First-principles data

## Zn4STe3 in P3m1
Stillinger-Weber (force field) results
remark: without LO-TO splitting
maximum zone-center phonon frequency (no LO-TO splitting): 403 cm⁻¹

## MnGeO4 in C2/m
PBEsol+DMFT results
largest long-lived d-shell local moment in the paramagnetic state: 2.985 μ_B
largest instantaneous d-shell moment m_inst: 3.186 μ_B

## RuNi3Pt2 in P3m1, using the RuNi3Cu2 cell parameters
GAM results
average DOS within approximately ±0.2 eV of the Fermi level: 1.397 states/eV per atom
spin polarization around the Fermi energy: -48.27 %
largest local spin magnetic moment μ_spin: 0.706 μ_B

## CaSi4O4 in I41/amd
MACE-MPA-0 (machine-learned potential) results
wavenumber of the lowest-lying optical phonon at the Brillouin zone centre (negative if imaginary): -199.1 cm⁻¹

## PuGa in P4/mmm
hybrid DFT (HSE06) results
remark: not the ground state
average DOS within approximately ±0.2 eV of the Fermi level: 0.561 states/eV per atom
spin polarization around the Fermi energy: 31.73 %
largest local spin magnetic moment μ_spin: 5.072 μ_B

## Sr2Y2O2S3 in C2/m
DFT (r2SCAN) results
mean atomic volume: 22.5 A^3/atom

## BiTiO3 in P63/mmc, using the GdTiO3 cell parameters
DFT-PBEsol results
average DOS within approximately ±0.2 eV of the Fermi level: 0.508 states/eV per atom

## Mn4Ni5 in I4/mmm
LDA (VWN) results
remark: not the ground state
net spin moment: 1.54 Bohr magnetons per atom

## Y3RuSn3Ge2 in P-62m
hybrid DFT (HSE06) results
average DOS within approximately ±0.2 eV of the Fermi level: 0.414 states/eV per atom

## TiPdGe in P-62m, uniaxial [1-100] strain of +1%
DFT (r2SCAN) results
calculated band gap: 0.00 eV

## SnSSe in P63mc, +1% biaxial strain in the (0001) plane
PET-OMat-S+D3(BJ) (machine-learned potential) results
mean atomic volume: 24.5 A^3/atom

## MnRuPt2Ni2 in P2/m
DFT-PBEsol results
ρ: 14.39 g cm⁻³
nearest-neighbor distance averaged over all atoms: 2.573 Å
cell parameter a: 4.450 Å
lattice constant b: 2.667 Å
c lattice constant: 6.454 Å
β angle of the conventional unit cell: 91.36 degrees

## A15 V3Sn in Pm-3n, -1.5% biaxial (111) strain at constant perpendicular cell length
HSE12s results
calculated band gap: 0.00 eV
experimental value: unstrained V3Sn (A15, Pm-3n): band gap = 0 eV (a metal, no gap)

## MgTl2HfTe4 in P4/nbm
SCAN results
harmonic average of the effective mass of holes over crystal directions: 0.698 m0

## Y2Fe3RuGe4 in C222
DFT-PBEsol results
ρ: 7.662 g cm⁻³
nearest-neighbor distance averaged over all atoms: 2.465 Å
cell parameter a: 5.676 Å
lattice constant b: 9.901 Å
c lattice constant: 5.684 Å
mean distance d_avg of the 4 nearest atoms from the Ru site: 2.390 Å

## TlNiScF6 in P312
CHGNet 0.3.0 (machine-learned potential) results
remark: without LO-TO splitting
maximum zone-center phonon frequency (no LO-TO splitting): 500 cm⁻¹

## Ba2Sr4N3H3 in C2/m, +1.5% biaxial strain in the (010) plane
DFT (LDA) results
calculated band gap: 1.72 eV

## WRhPtPd in P4mm
DFT (LDA) results
remark: doubtful: it includes the strain energy of another functional's geometry
ΔEf: -0.20 eV per atom

## InGa3Al4N8 in R3m
DFT (r2SCAN) results
ΔEf: -1.05 eV per atom

## Sn4CGe3 in P3m1, sheared by +1.8% between the [0001] and [1-100] axes
HISS results
remark: doubtful
average DOS within approximately ±0.2 eV of the Fermi level: 0.077 states/eV per atom

## LiScRhPt in F-43m, using the MgScRhPt cell parameters
WC results
average DOS within approximately ±0.2 eV of the Fermi level: 0.335 states/eV per atom
Fermi-surface average of vF: 7.644 10⁵ m/s

## AgNiI4 in C2, sheared by +3% between the [010] and [100] axes
hybrid DFT (HSE06) results
largest local spin magnetic moment μ_spin: 1.522 μ_B

## Sc6Ru3Rh2 in Immm
PET-OMat-S (machine-learned potential) results
polycrystalline shear modulus in the Voigt-Reuss-Hill approximation: 36.89 GPa
Hill-averaged Young's modulus: 99.88 GPa
Poisson's ratio (Hill): 0.354
longitudinal acoustic velocity (polycrystalline average): 4.990 km s⁻¹
transverse acoustic velocity vT in polycrystalline form: 2.375 km s⁻¹
θD from elastic constants: 303.6 K

## NbIr in Pmma
SCAN results
ΔEf: -0.68 eV per atom

## KLiZnTe2 in I-4m2
DFT-PBEsol results
C33: 39.52 GPa
C44: 6.67 GPa
Poisson's ratio (Hill): 0.295
longitudinal acoustic velocity (polycrystalline average): 2.956 km s⁻¹
transverse acoustic velocity vT in polycrystalline form: 1.595 km s⁻¹
θD from elastic constants: 175.2 K

## AgAl in Pm-3m
DFT (LDA) results
ΔEf: -0.01 eV per atom

## Ta5VCo10 in Immm, (001)-plane biaxial strain: +1.5%
DFT-PBEsol results
distance from V to its farthest first-shell neighbor: 2.533 Å
lattice strain Δd/d0 of the (001) planes: -1.607 %

## Al6N3P2As in Pmm2, P = 16 GPa
DFT (r2SCAN) results
distance from Al to its farthest first-shell neighbor: 2.301 Å
volume change: -9.346 %

## TiMn2Pt in P4/mmm, ↑↓↑↓ spin order
MS-PBEl results
remark: doubtful
energy relative to the ferromagnetically initialized state: 272.4 meV per Mn atom

## MoRh in Amm2
DFT (r2SCAN) results
mean atomic volume: 14.7 A^3/atom

## Ta4CoFe3 in P4/mmm
DFT-PBEsol results
wavenumber of the lowest-lying optical phonon at the Brillouin zone centre (negative if imaginary): 99.24 cm⁻¹

## Ti2NiSi2 in P4/mbm
SevenNet-0 (machine-learned potential) results
K0: 183 GPa